Simulation summary

DFT-r2SCAN predicts that CuGe2Zr (P4/nmm, No. 129) has a magnetization M of 0.00 μB/atom.

r2SCAN+rVV10 gives Ba2ClP7 (P2_1/m, No. 11) a crystal density of 3.47 g/cm3, an energy relative to competing phases of -12 meV atom⁻¹ and a cohesion energy of 4.06 eV per atom.